Calculated properties

1. Ba2MgSb2 [Ibam], at 300 K: r²SCAN+rVV10 50% quantile of the κ_L-weighted phonon frequency distribution 34 cm-1, 90% quantile of the κ_L-weighted phonon frequency distribution 84 cm-1
2. monoclinic Ni2P5O15 [P2/c], at 300 K: r²SCAN+U 50% quantile of the κ_L-weighted phonon frequency distribution 62 cm-1, 90% quantile of the κ_L-weighted phonon frequency distribution 177 cm-1